Computed values

## orthorhombic PrIn₂Cl₅ in Pnma, orthorhombic
r2SCAN+rVV10 results
mh* along b: 0.35 mₑ
mh* (∥ a): 0.89 mₑ
c-axis hole effective mass: 0.94 mₑ

## triclinic Tl₃Fe₂Br₈ in P1, triclinic
r2SCAN+U+rVV10 results
hole effective mass mh* at 2° from [010]: 2.9 mₑ

## orthorhombic CsSb (cesium monoantimonide) in P2₁2₁2₁, orthorhombic
r2SCAN+rVV10 results
mh* (∥ a): 0.38 mₑ
mh* along b: 3.0 mₑ
c-axis hole effective mass: 10 mₑ

## tetragonal Cs₄Ge₃Br₁₀ in I4/mmm, tetragonal
r2SCAN+rVV10 results
hole effective mass in the ab plane: 0.092 mₑ

## rhombohedral ScIn₂AlO₆ in R3, rhombohedral
r2SCAN meta-GGA results
hole effective mass in the ab plane: 3.1 mₑ
c-axis hole effective mass: 4.2 mₑ

## monoclinic Cs₂US₂Cl₄ in C2/m, monoclinic
r2SCAN+rVV10 results
hole effective mass along a direction 3° from [101]: 6.2 mₑ
mh* along b: 19 mₑ
effective hole mass along a direction tilted 22° from the c axis: 25 mₑ

## monoclinic Tl₂HgBr₈ in C2/m, monoclinic
r2SCAN+rVV10 results
mh* along b: 0.75 mₑ
hole effective mass along a direction 24° from [101̄]: 4.2 mₑ
hole effective mass along a direction 16° from [101]: 21 mₑ

## monoclinic Ca₃Ce₂HfN₆ in C2/m, monoclinic
r2SCAN meta-GGA results
mh* along b: 1.2 mₑ
hole band mass in a direction inclined at 2° to [100]: 1.2 mₑ
valence-band hole effective mass at an angle of 2° to the reciprocal axis c*: 2.6 mₑ

## monoclinic Rb₃BaBi(P₂O₇)₂ in P2₁, monoclinic
r2SCAN meta-GGA results
mh* along b: 15 mₑ
hole mass 4° off the bc-plane normal: 23 mₑ
effective hole mass along a direction tilted 4° from the c axis: 34 mₑ

## tetragonal BaAg₂GeS₄ in I4̄2m, tetragonal
r2SCAN meta-GGA results
hole effective mass in the ab plane: 0.50 mₑ
c-axis hole effective mass: 0.90 mₑ

## tetragonal Rb₂NaPdF₆ in I4/mmm, tetragonal
r2SCAN meta-GGA results
hole effective mass in the ab plane: 35 mₑ
c-axis hole effective mass: 6.9 mₑ

## monoclinic CaMn₂(PO₄)₂ in C2/c, monoclinic
r2SCAN+U results
hole band mass in a direction inclined at 8° to [100]: 24 mₑ

## tetragonal Fr₂V₃O₈ in P4bm, tetragonal
r2SCAN+U results
hole effective mass in the ab plane: 5.2 mₑ

## orthorhombic BaLa₂CrO₅ in Immm, orthorhombic
r2SCAN+U results
c-axis hole effective mass: 6.3 mₑ
mh* along b: 29 mₑ

## triclinic Rb₈CmO₆ in P1̄, triclinic
r2SCAN+rVV10 results
hole effective mass at 18° from the normal to the ac plane: 8.2 mₑ
hole band mass in a direction inclined at 21° to [100]: 16 mₑ
effective hole mass along a direction tilted 17° from the c axis: 41 mₑ

## orthorhombic ordered K₀.₂Na₀.₈I in Immm, orthorhombic
r2SCAN+rVV10 results
mh* (∥ a): 1.5 mₑ
mh* along b: 2.0 mₑ
c-axis hole effective mass: 3.1 mₑ